compound; space group; system; functional; remark; surface formation energy [J m⁻²]
Si₂CGe (112̄0) surface; P3m1, trigonal; 5.1 Å film; PET-MAD-S 1.6 (machine-learned potential); -; 0.71
scheelite-type NaO4I; I41/a; (001) surface, 8.5 Å film; r²SCAN; -; 0.25
Ruddlesden-Popper Ba₂PbO₄ (001) surface; -; 6.7 Å film; MACE-MPA-0 (machine-learned potential); -; 0.59
TaCu (112̄0) surface; R3̄m, rhombohedral; 5.5 Å film; ADP (force field); -; 2.23
FeCoNi; Imm2; (100) surface, 6.0 Å film; SevenNet-l3i5 (machine-learned potential); -; 2.74
GaAl4As5; Cm; (010) surface, 6.0 Å film; GGA-PBEsol; -; 0.84
TiSi₃C₄ (112̄0) surface; P3m1, trigonal; 7.8 Å film; PET-MAD-S 1.6 (machine-learned potential); -; 2.46
Hg4ZnSe5; R3m; (11-20) surface, 4.3 Å film; LAK; doubtful: it includes the strain energy of another functional's geometry; 0.15
L10 FePt; P4/mmm; (101) surface, 4.4 Å film; MACE-MPA-0 (machine-learned potential); -; 1.66
CoPtGeSi (100) surface; Pmn2₁, orthorhombic; 3.5 Å film; optB86b-vdW; doubtful: it includes the strain energy of another functional's geometry; 1.56
wurtzite GaN (101̄0) surface; P6₃mc, hexagonal; 11.0 Å film; SevenNet-l3i5 (machine-learned potential); -; 1.53
NbTaC2; P4/mmm; (110) surface, 6.7 Å film; GGA-PBEsol; -; 1.78